[DFT (PBEsol)] NiGaSi2O6 (space group R3, #146): ΔEf = -2.0 eV per atom
[DFT (PBEsol)] TaRu5Si4 (space group P4/mmm, #123), (110) slab, film thickness 6.2 Å: electronic DOS in a window of about ±0.2 eV centered on the Fermi energy = 0.470 states/eV per atom
[DFT (PBEsol)] Ga6AlSb7 (space group Cm), neutral Sb vacancy (site 2 of 7), 42-atom cell: mean outward NN displacement Δr around the defect = -0.536 Å, largest host-atom relaxation distance = 0.818 Å
[HSE06 hybrid DFT] In2Ga2AsSb3 (space group P3m1), (11-20) surface, 8.8 Å film: electron affinity (EA) = 3.6 eV
[HSE06 hybrid DFT] Nb2In5 (space group P4/mbm, #127) (remark: doubtful: it includes the strain energy of another functional's geometry): ΔEf = -0.1 eV per atom
[BLYP] Pd2AuZn6 (space group P-62m, #189): electronic DOS in a window of about ±0.4 eV centered on the Fermi energy = 0.328 states/eV per atom
[r²SCAN+SOC] MgZn2-type ScTc2, Mg_Sc, site fraction 1/12: substitution energy E_sub = 1.1 eV
[r2SCAN meta-GGA] Rb3CrH6 (space group Fm-3m), neutral Rb vacancy (6-fold site), 40-atom cell: net spin magnetic moment per cell = 11 μB, highest spin magnetic moment among all atomic sites = 1.966 μB
[HSE06 hybrid DFT] AgAuTe (space group C2/m), (001) surface, 5.6 Å film (remark: doubtful): theoretical band-gap energy = 0.5 eV
[HISS] YFeF6 (space group C2/m, #12), sheet, layer count 1: electron affinity (EA) = 4.8 eV
[MS-B86bl] D019 Ti3Sn, Cu_Sn, site fraction 1/6: electronic DOS in a window of about ±0.4 eV centered on the Fermi energy = 1.114 states/eV per atom
[DFT (PBEsol)] Ca2Cu3O5 (space group Cmmm, #65): mean atomic volume = 12 Å^3/atom
[r²SCAN+rVV10] Pb6S3Se2Te (space group P-3m1), neutral Se vacancy, 36-atom cell, from the pure elements: E_f = 2.5 eV
[PET-OMat-S (machine-learned potential)] NiAs-type ScTe (space group P63/mmc), W substituting for Sc, 1 in 24: substitution energy E_sub = 4.6 eV
[HISS+SOC] AsSe2 (space group C2/m, #12), sheet, layer count 1: theoretical minimum direct band gap = 2.380 eV
[SOGGA] La5SnGe2 (space group Fmmm, #69): electronic DOS in a window of about ±0.4 eV centered on the Fermi energy = 1.192 states/eV per atom
[PET-MAD-S 1.6 (machine-learned potential)] Ti3Pd (space group Pm-3n), Pt substituting for Pd, 1 in 8: substitution energy E_sub = -1.3 eV
[r2SCAN meta-GGA] WVO4 (space group Pmn21), (100) surface, 4.2 Å film: surface formation energy = 1.6 J m-2
[HSE06 hybrid DFT] CdSnSb2, (110) film, thickness ~14 Å, P replacing the outermost Sb atoms: theoretical band-gap energy = 0.7 eV
[r2SCAN meta-GGA] LaZrN2 (space group R-3m), Mo substituting for Zr, 1 in 7: lattice constant a = 3.376 Å, cell length c = 17.52 Å, avg. dopant–NN distance (6 neighbors) = 2.304 Å, relative variation of the volume per atom = -1.453 %
[r2SCAN meta-GGA] TiTaWAl (space group P4mm, #99), (110) slab, film thickness 9.2 Å: surface formation energy = 2.4 J m-2
[GAM] Ag3AsS4 (space group Pmn21), Br substituting for S (site 1 of 3), 1 in 16 (remark: doubtful): theoretical largest eigenvalue gap in the neighborhood of the Fermi level = 0.727 eV
[DFT-LDA] RbAuI4O12 (space group P1, #1), Au_i⁰, 36-site supercell, all Δμ = 0 relative to the elemental phases (remark: doubtful: it includes the strain energy of another functional's geometry): E_f = 1.1 eV
[DFT (PBEsol)] Zr3Se4 (space group C2/m), (110) surface, 10.4 Å film: electronic DOS in a window of about ±0.2 eV centered on the Fermi energy = 0.634 states/eV per atom
[DFT (PBEsol)] AgCu2O4 (space group C2/c, #15), Cd_Cu, site fraction 1/8: electronic DOS in a window of about ±0.4 eV centered on the Fermi energy = 0.406 states/eV per atom
[HSE06 hybrid DFT] Na2PuCl6 (space group C2/m, #12): theoretical band-gap energy = 3.1 eV
[HSE06 hybrid DFT] NbW2Mo (space group Fm-3m, #225), (110) slab, film thickness 11.2 Å (remark: doubtful: it includes the strain energy of another functional's geometry): surface formation energy = 3.4 J m-2
[DFT-LDA] In3SbSe2 (space group I4/mmm, #139), V_Sb⁰, 30-site supercell, all Δμ = 0 relative to the elemental phases (remark: doubtful: it includes the strain energy of another functional's geometry): E_f = 1.3 eV
[r2SCAN meta-GGA] SrPt2In2 (space group P-1, #2), Ga_In (4-fold site), site fraction 1/12: substitution energy E_sub = -0.1 eV
[r2SCAN meta-GGA] Mg3Cd2ZnS6 (space group P3m1): lattice constant a = 4.028 Å, cell length c = 19.68 Å
[SOGGA] aluminate sodalite Cd4Al6O12Te, V_Cd⁰, 46 atoms/cell (remark: doubtful: the moment doesn't fit the electron count, so bands are partly filled on this k-mesh): net spin magnetic moment per cell = 0.814 μB, highest spin magnetic moment among all atomic sites = 0.116 μB
[r2SCAN meta-GGA] In4Ga4N7As (space group Pm), Cd substituting for Ga (site 2 of 4), 25% Cd: lattice constant a = 6.108 Å, lattice constant b = 3.353 Å, cell length c = 11.85 Å, avg. dopant–NN distance (4 neighbors) = 2.306 Å, relative variation of the volume per atom = 3.767 %